First-principles data

- MgPb3S2Se2 in R3m: MACE-MPA-0 (machine-learned potential) bulk modulus 50 GPa
- Al2InPAs2 in Immm, #71: PET-OMat-S (machine-learned potential) bulk modulus 75 GPa
- IrRh in P-6m2: r2SCAN meta-GGA bulk modulus 330 GPa
- Ag2Au3Cd3 in C2/m, #12: MACE-MPA-0 (machine-learned potential) bulk modulus 85 GPa
- Al2SiGeTe6 in Cm, #8: rVV10 bulk modulus 29 GPa
- PtMo2HfS8 in C2/m, #12: r2SCAN meta-GGA bulk modulus 51 GPa
- Au2MgCa in P4/mmm, #123: DFT (PBEsol) bulk modulus 71 GPa
- YCaNaF6 in P3, #143: HISS bulk modulus 87 GPa